crystal; symmetry; case; functional; remark; formation enthalpy [eV per atom]; experiment
LaYIr2AlGa2; Cm, No. 8; superlattice period 1 + 1; r2SCAN meta-GGA; -; -0.83; -
Cs2KCu3AsP; R3m, No. 160; -; DFT (PBEsol); -; -0.23; -
NdMnGe; P4/nmm, No. 129; -; r2SCAN meta-GGA; "not the ground state; doubtful"; -0.56; -
Cs3RbK2As2; P3m1, No. 156; -; PET-OMAD-S (machine-learned potential); -; -0.31; -
Y3Ru2Zn; P4/mmm; -; PET-OMAD-S (machine-learned potential); -; -0.34; -
Pt6AgAu; P4/mmm, No. 123; superlattice period 3 + 3; MACE-MPA-0 (machine-learned potential); -; 0.06; -
Co2PtCu3; Amm2, No. 38; -; DFT-LDA; doubtful: it includes the strain energy of another functional's geometry; 0.10; -
AuAlZn; P4/nmm, No. 129; superlattice period 3 + 3; r2SCAN meta-GGA; -; -0.32; -
Ga2AlBP3Sb; P3m1, No. 156; superlattice period 1 + 1; MACE-MPA-0 (machine-learned potential); -; -0.09; -
MgMnW2O8; P-1, No. 2; superlattice period 2 + 2; HSE06 hybrid DFT; not the ground state; -2.31; -
Cr2C; I4/mcm, No. 140; -; SevenNet-0 (machine-learned potential); -; -0.19; -
TiN; P-62m, No. 189; -; r2SCAN meta-GGA; -; -1.56; TiN (Fm-3m): formation enthalpy = -334 kJ/mol, or -1.73 eV/atom
Ti2MgZnGa2; P-3m1, No. 164; superlattice period 2 + 2; DFT-LDA; -; -0.27; -
PdPtNi2Ge2; P21/m, No. 11; superlattice period 2 + 2; r2SCAN-L; doubtful: it includes the strain energy of another functional's geometry; -0.37; -
SrCuGaN; P4/nmm, No. 129; -; TPSS; doubtful: it includes the strain energy of another functional's geometry; -0.41; -
NaLiTa2O6; R3, No. 146; superlattice period 1 + 1; RPA@r2SCAN; -; -2.85; -
BaSrFe2Co2P4; C222, No. 21; superlattice period 1 + 1; DFT-LDA; doubtful: it includes the strain energy of another functional's geometry; -1.00; -
HfZrTi2N4; P2/m, No. 10; -; PET-MAD-S 1.6 (machine-learned potential); -; -1.94; -
BeAlGaTe4; I-4; 1 + 1 superlattice; rSCAN; doubtful: it includes the strain energy of another functional's geometry; -0.49; -
ZnSiP2; R3m, No. 160; -; r2SCAN meta-GGA; -; -0.27; ZnSiP2 (I-42d): formation enthalpy = -123.9 kJ/mol
Pt4CuAuIn2; P4/mmm, No. 123; superlattice period 1 + 1; TM; doubtful: it includes the strain energy of another functional's geometry; -0.37; -
RbAgCdSe2; I-4m2; -; MACE-MPA-0+D3(BJ) (machine-learned potential); -; -0.68; -
Co4Mn2GaSi; P4/mmm, No. 123; superlattice period 1 + 1; DFT (PBEsol); -; -0.38; -
IrSiP; Pmn21; -; mBEEF; -; -0.54; -
TaNbPd; P4/mbm, No. 127; superlattice period 1 + 1; r2SCAN meta-GGA; -; -0.09; -
Cu2CrSbTe4; R-3m, No. 166; superlattice period 2 + 2; DFT (PBEsol); -; 0.18; -
Sc4Zn2SeS; C2/m; 2 + 2 superlattice; PET-MAD-S 1.6 (machine-learned potential); -; -1.17; -
RuBC; Pmm2, No. 25; superlattice period 1 + 1; TM; -; 0.34; -
CsKGa2Pb2; P4mm, No. 99; -; r2SCAN+D3(BJ); doubtful: it includes the strain energy of another functional's geometry; -0.18; -
ordered Mg0.5Cd0.5Se; P4/mmm, No. 123; -; r2SCAN meta-GGA; -; -1.03; -
Ti2W2S5Se3; Cm; -; DFT-LDA; doubtful: it includes the strain energy of another functional's geometry; -1.04; -
α-ZrSi; Pnma; -; r2SCAN meta-GGA; -; -0.98; formation enthalpy = -37 kcal/mol (FeB type, 298 K)